Calculated properties

monoclinic HfO2 [P21/c], Os on Hf's site, charge -1, spin 1/2, about C1 symmetry / PBEsol on HSE06 geometries / net spin on all the Hf atoms: 0.02 electrons / net spin on all the O atoms: 0.21 electrons / net spin on all the Os atoms: 0.77 electrons
ordered Hf0.5Zr0.5O2 [Pc, no. 7], lanthanum on the zirconium site complexed with titanium on the hafnium site, polar o-phase, (001) planes stacked Hf/Zr/Hf/Zr, q = -2, spin state S = 1/2, local symmetry ~C1 / r2SCAN on HSE06 geometries / net spin on all the Hf atoms: 0.02 electrons / net spin on all the La atoms: 0.00 electrons / net spin on all the O atoms: 0.08 electrons / net spin on all the Ti atoms: 0.87 electrons / net spin on all the Zr atoms: 0.03 electrons